Formula & Space group & Case & Theory & Remark & Result \\
\hline
ZrTi6Ge4 & R-3m & - & vdW-DF2 & doubtful: it includes the strain energy of another functional's geometry & energy of formation -0.39 eV per atom \\
AuAsO$_{3}$ & C2/m, No. 12 & - & SevenNet-l3i5 (machine-learned potential) & - & shear modulus (Hill average) 35.81 GPa; Young's modulus (Hill average) 95.94 GPa; Poisson's ratio (Hill average) 0.340; longitudinal speed of sound in a polycrystal 4.357 km/s; transverse speed of sound in a polycrystal 2.147 km/s; elastic Debye temperature 300.1 K \\
scheelite-type calcium molybdate & - & Ca-site Pd, sublattice concentration 1/4 & BLYP & - & net spin moment of the cell 2 μB; largest spin moment on one atom 1.164 μB \\
NbKCsFrO$_{4}$ & I$\bar{4}$, No. 82 & - & HSE & - & theoretical band gap 4.93 eV \\
FeMnCo2Ni8 & P-31m & - & GGA-PBEsol & - & volume 10.6 Å³ per atom \\
Mg$_{2}$Ge$_{2}$PAs$_{3}$ & C2, No. 5 & Ge-site In, sublattice concentration 1/8 & GGA-PBEsol & - & substitution energy 0.57 eV \\
TaHfC$_{2}$ (110) & P4/nmm, No. 129 & film thickness 11.3 Å & GGA-PBEsol & - & work function 3.58 eV \\
Sn$_{3}$Zr$_{5}$N & P6$_{3}$/mcm, No. 193 & neutral Zr vacancy (8-fold site), periodic cell with 36 atoms & HISS & - & density of states within about 0.4 eV of the Fermi level 0.432 states/eV per atom \\
ordered Sn$_{0.125}$Ge$_{0.125}$Si$_{0.75}$ & Amm2, No. 38 & neutral antisite Ge on the Si sublattice (next to 2 Ge and 2 Si), vs. pure elements, 64 atoms/cell & mBEEF & doubtful: it includes the strain energy of another functional's geometry & defect formation energy -0.07 eV \\
RuHf$_{2}$Ge$_{2}$ (100) & P4/mbm, No. 127 & film thickness 6.4 Å & MS-PBEl & doubtful: it includes the strain energy of another functional's geometry & surface energy 2.03 J/m² \\
GaMg$_{3}$Ca$_{2}$ & R$\bar{3}$m, No. 166 & Ga-site Sn, sublattice concentration 1/4 & HSE & - & substitution energy -0.51 eV \\
Bi$_{2}$Sr$_{2}$O$_{5}$ & Pnma, No. 62 & Bi-site Ti (site 2 of 2), sublattice concentration 1/8 & r²SCAN & - & net spin moment of the cell 1 μB; largest spin moment on one atom 0.350 μB \\
ordered Sn$_{0.375}$Si$_{0.625}$ & Pm, No. 6 & Sn-site Bi (site 1 of 3), sublattice concentration 1/12 & GGA-PBEsol & - & lattice constant a 5.858 Å; lattice constant b 4.160 Å; lattice constant c 8.232 Å; mean distance from the doped site to its 4 nearest neighbours 2.744 Å; change in volume per atom 0.599 % \\
CoTiSi & P$\bar{6}$2m, No. 189 & Co-site Fe, sublattice concentration 1/9 & HSE12 & - & density of states within about 0.4 eV of the Fermi level 0.292 states/eV per atom \\
AlAg$_{4}$Sc$_{5}$ (110) & P4/mmm, No. 123 & film thickness 7.2 Å & r2SCAN+D3(BJ) & - & theoretical band gap 0.00 eV \\
PtHfSi & P2$_{1}$/m, No. 11 & neutral interstitial Pt, vs. pure elements, 36 atoms/cell & r2SCAN+SOC & doubtful: it includes the strain energy of another functional's geometry & defect formation energy 3.86 eV \\
Cs4MgAsP & R3m & - & WC & - & hole mass (harmonic mean over directions) 1.412 m_e; energy of mixing from Cs4MgAs2 and Cs4MgP2 in the R-3m structure 0.816 meV/atom \\
In$_{5}$Cu (100) & I4/mcm, No. 140 & film thickness 10.4 Å & GAM & - & work function 3.93 eV \\
Br1 Cl2 Rb1 Sr1(101) surface & P4/mbm & 9.4 Å thick film & HSE & - & theoretical band gap 5.41 eV \\
Pd$_{6}$Ca$_{2}$Sb (100) & C2/m, No. 12 & film thickness 9.5 Å & DFT-LDA & - & density of states within about 0.2 eV of the Fermi level 0.453 states/eV per atom \\
Sn$_{5}$Mg$_{3}$O$_{8}$ & Cmm2, No. 35 & two-dimensional (2D) nanosheet, 2L & r2SCAN+D3(BJ) & doubtful & electron affinity 3.45 eV \\
ordered PbS$_{0.625}$Se$_{0.375}$ & P$\bar{1}$, No. 2 & Se-site I (site 1 of 2), sublattice concentration 1/6 & HSE & - & theoretical widest gap near the Fermi level 0.818 eV; theoretical gap between filled and empty levels 0.000 eV \\
BiSn$_{5}$Se$_{6}$ & C2/m, No. 12 & Sn-site Al (site 3 of 3), sublattice concentration 1/20 & optB88-vdW & doubtful: it includes the strain energy of another functional's geometry & substitution energy 0.12 eV \\
Cr$_{2}$In$_{3}$ScO$_{12}$ & Amm2, No. 38 & - & LDA+U & doubtful & hole mass (harmonic mean over directions) 1.744 m_e \\